Calculated properties

an extra carbon atom in an interstitial position near the (001) Si/SiO2 boundary (atomistic model 2) (d = 1.3 Å into Si from interface 1, 3-fold Si coordination for q = +1, 3-fold for q = -2) was studied in DFT (r2SCAN) (remark: one site in one model; one charge is only metastable; its rebonding leaves an atom further out short of a bond; the same calculation in HSE06 missed its lab check), where its transition level above valence band of Si (-1/-2) equals 1.15 eV.
Within HISS, a Si vacancy near the interface of HfO2/SiO2 on Si(110) (0.6 Å into the Si from interface 4, the lower (110) face of Si against SiO2, at a site bonded to 1 O + 3 Si) (remark: one site in one model; a metastable level in HSE06; includes a wider rearrangement of the stack; not converged with the cell's size; the same calculation in HSE06 missed its lab check) is found to have a transition level above valence band of Si (+2/+1) of 0.41 eV.
Within DFT (r2SCAN), an N vacancy with added H near the Si3N4/Si(001) interface (2.1 Å into the a-Si3N4 from interface 1) (remark: one site in one model; one charge is only metastable; includes a wider rearrangement of the stack; the defect moves or rebonds away from this site; the same calculation in HSE06 missed its lab check) is found to have a transition level above valence band of Si (+1/0) of -2.53 eV and a transition level above valence band of Si (0/-1) of 1.93 eV.
interstitial Si near the interface of Si4O5N2 on Si(001) (1.2 Å into the Si from interface 1, bonded to 1 N + 1 O + 1 Si at charge +2, bonded to 1 N + 3 Si at charge 0) was studied in DFT (r2SCAN) (remark: one site in one model; the same calculation in HSE06 missed its lab check), where its transition level above valence band of Si (+2/0) equals 0.11 eV.